First-principles data

We ran DD-RSH-CAM on Ti-site Pt in tetragonal barium titanate in P4mm, tetragonal (remark: the perfect host is probably unstable at 0 K; this charge state isn't settled) and found that its distance from the Pt atom to its nearest neighbour, O (charge -1) is 2.04 Å, its displacement of the Pt atom from the lattice site (charge -1) is 0.11 Å, its distance from the Pt atom to its nearest neighbour, O (charge -2) is 2.05 Å and its displacement of the Pt atom from the lattice site (charge -2) is 0.14 Å.